NaLu(SeO4)2 (space group C2/m); HSE06; computed band gap: 5.66 eV